Computed values

Crystal	Symmetry	Case	Theory	Remark	Result
Pb3SeO6	Cmcm	on the lattice of Pb3SO6	rVV10	-	electron effective mass 0.48 m0
WTe2	-	2D sheet, at the lattice parameters of SnTe2	PBE	doubtful: the average over energy may be far from the value at the Fermi level itself, and can even change the other way	D(E) averaged from about 0.2 eV below to about 0.2 eV above E_F 0.998 states/eV per atom